DFT results

r2SCAN meta-GGA run on hexagonal Y-Ni-Cu-Al compound Y3Ni2CuAl3 [P-62m], (10-10)-oriented surface, t_film = 6.0 Å finished: average nearest-neighbor distance = 2.623 Å, vertical distance between the film's topmost and bottommost nuclei = 4.716 Å, minimum distance between any two atoms = 2.535 Å
DFT (PBEsol) run on orthorhombic Fe-Co-Ga compound FeCo6Ga5 [Cmmm], (010)-oriented surface, t_film = 18.1 Å finished: average nearest-neighbor distance = 2.415 Å, vertical distance between the film's topmost and bottommost nuclei = 16.48 Å, minimum distance between any two atoms = 2.338 Å
r2SCAN meta-GGA run on trigonal copper tin phosphide Cu2SnP2 [P-3m1], (11-20)-oriented surface, t_film = 5.7 Å finished: average nearest-neighbor distance = 2.374 Å, vertical distance between the film's topmost and bottommost nuclei = 3.896 Å, minimum distance between any two atoms = 2.288 Å
r2SCAN meta-GGA run on orthorhombic As1 N1 V3 [Cmcm], (110)-oriented surface, t_film = 5.9 Å finished: average nearest-neighbor distance = 1.997 Å, vertical distance between the film's topmost and bottommost nuclei = 5.290 Å, minimum distance between any two atoms = 1.846 Å
HSE06 hybrid DFT run on orthorhombic perovskite NaFeF3, (100)-oriented surface, t_film = 5.7 Å finished: average nearest-neighbor distance = 2.020 Å, vertical distance between the film's topmost and bottommost nuclei = 4.665 Å, minimum distance between any two atoms = 1.898 Å
HSE06 hybrid DFT run on monoclinic Pb3 Se2 Te1 [P2/m], (110)-oriented surface, t_film = 3.8 Å finished: average nearest-neighbor distance = 2.821 Å, vertical distance between the film's topmost and bottommost nuclei = 3.131 Å, minimum distance between any two atoms = 2.675 Å
HSE06+D3 run on orthorhombic S1 Se1 Zr1 [Pmn2_1], ultrathin sheet, 2L finished: average nearest-neighbor distance = 2.593 Å, thickness between the outermost atoms = 9.504 Å, average interlayer spacing = 6.317 Å
r2SCAN meta-GGA run on VRu3 [P63/mmc], (0001) surface, 6.3 Å film finished: average nearest-neighbor distance = 2.538 Å, vertical distance between the film's topmost and bottommost nuclei = 4.127 Å, minimum distance between any two atoms = 2.471 Å
r2SCAN meta-GGA run on orthorhombic hafnium molybdenum germanide HfMoGe [Pnma], (100)-oriented surface, t_film = 13.9 Å finished: average nearest-neighbor distance = 2.607 Å, vertical distance between the film's topmost and bottommost nuclei = 12.75 Å, minimum distance between any two atoms = 2.455 Å
r2SCAN meta-GGA run on cubic Sr-Rh compound Sr2Rh [Fm-3m], (110)-oriented surface, t_film = 10.2 Å finished: average nearest-neighbor distance = 3.011 Å, vertical distance between the film's topmost and bottommost nuclei = 7.833 Å, minimum distance between any two atoms = 2.944 Å
DFT (PBEsol) run on trigonal Al2 As2 B1 P1 [P3m1], (11-20)-oriented surface, t_film = 5.6 Å finished: average nearest-neighbor distance = 2.191 Å, vertical distance between the film's topmost and bottommost nuclei = 4.619 Å, minimum distance between any two atoms = 1.834 Å
r2SCAN meta-GGA run on tetragonal Ti-Nb-Ru compound Ti2NbRu3 [P4/mmm], (110)-oriented surface, t_film = 8.7 Å finished: average nearest-neighbor distance = 2.596 Å, vertical distance between the film's topmost and bottommost nuclei = 6.862 Å, minimum distance between any two atoms = 2.496 Å